r2SCAN+rVV10 gives Zr₂TiS₅Se (space group Cm) (remark: doubtful: it includes the strain energy of another functional's geometry) a formation energy of -1.7 eV per atom.
PBEsol gives La3Y2GaO9 (space group P3m1) a formation energy of -3.1 eV per atom.
r2SCAN+D3(BJ) predicts that C2N2O2Se (space group Pnma) (at 1 GPa) (remark: doubtful) has a hole mass (harmonic mean over directions) of 4.686 m_e.
PBEsol gives Hg₅SnSe₃TeS₂ (space group Cm) a volume of 23 Å³ per atom.
r2SCAN gives YCr4Cu3O12 (space group Im-3) (remark: doubtful) a density of states within about 0.4 eV of the Fermi level of 0.349 states/eV per atom, a spin polarisation near the Fermi level of 60.88 %, a shear modulus (Hill average) of 117.1 GPa, a Young's modulus (Hill average) of 302.0 GPa, an elastic constant C11 of 395.7 GPa and an elastic constant C12 of 161.2 GPa.
PET-OMat-S (machine-learned potential) predicts that CdBe₄Se₂Te₃ (space group R3m) has a lowest optical phonon at the zone centre (negative if imaginary) of 35.22 cm⁻¹.
LMBJ predicts that Zn₄Cd₂S₂TeSe₃ (space group Cm) (uniaxially strained by +2% along [001]) has a calculated band gap of 2.0 eV.
r2SCAN+D3(BJ) predicts that CuBaTeF (space group P4/nmm) (constrained to the BaCuSeF lattice) has a mean electron effective mass of 0.33 electron masses.
r2SCAN gives W₁₀O₂₉ (space group P2/m) (sheared by +1.2% between the [001] and [010] axes) (remark: doubtful: the cells may differ in a second way, such as a distortion that only some of them made, so their differences needn't come from the stated change) a mean distance to the nearest neighbour of 1.821 Å.
SOGGA predicts that PtCo₄V₂GeSi₄ (space group I4mm) has a net magnetic moment of 0.2 μB per atom.
PET-MAD-S 1.6 (machine-learned potential) predicts that O1-nickel(IV) oxide (space group P3̄m1) (initialized in the C2/m phase) (remark: doubtful: it includes the strain energy of another functional's geometry) has an energy relative to the P-3m1 structure of 1.27 meV/atom.
MACE-MPA-0 (machine-learned potential) predicts that AlNd₂NO₃ (space group I4mm) has a formation energy of -2.9 eV per atom.